Calculated properties

a-CoSi2, liquid-quenched; PBEsol (remark: not fully relaxed; a learned potential made the glass); d_min(Co–Co): 2.35 Å; closest Co···Si contact: 2.15 Å; d_min(Si–Si): 2.31 Å